## near-interfacial V_O in an amorphous La₂O₃/HfO₂ bilayer, both layers amorphous, 0.4 Å into the amorphous La2O3 from interface 2, at a site bonded to 1 Hf + 3 La
HSE results
remark: one site in one model; shallow levels aren't counted; the defect moves or rebonds away from this site; a lower structure may be missing
stable charge with the Fermi level at the VBM of amorphous La2O3: 2 e
stable charge with the Fermi level at the CBM of amorphous La2O3: 0.00 e

## oxygen-vacancy–fluorine complex near the interface of an amorphous La₂O₃ film on amorphous SiO₂, 0.3 Å into the amorphous SiO2 from interface 1
TASK results
remark: one site in one model; shallow levels aren't counted; includes a wider rearrangement of the stack; its depth differs with its charge
stable charge with the Fermi level at the VBM of amorphous La2O3: 1 e
stable charge with the Fermi level at the CBM of amorphous La2O3: -1 e